First-principles data

At the GGA-PBEsol level, tetragonal ordered SrHf0.5Ti0.5O3 (space group I4/m) (remark: doubtful) shows a mean electron effective mass of 0.76 m_e.
According to SevenNet-l3i5+D3(BJ) (machine-learned potential), Ge3As4 (space group I-43d) (+0.8% biaxial strain in the (001) plane) (remark: without LO-TO splitting) has a highest zone-center phonon frequency of 235 cm-1.
According to DFT-LDA, rhombohedral Ba6BiNa2O12Ta (space group R-3) has a computed smallest direct gap of 2.401 eV.
In experiments on Pt3Fe (Pm-3m), the ordered moment is 3.3 μB (for Fe). At the DFT-LDA level, L12 Pt3Fe (space group Pm-3m) (remark: not the ground state) shows a density of states within about 0.2 eV of the Fermi level of 1.245 states/eV per atom, a spin polarisation near the Fermi level of -37.65 % and a largest spin moment on one atom of 3.002 μB.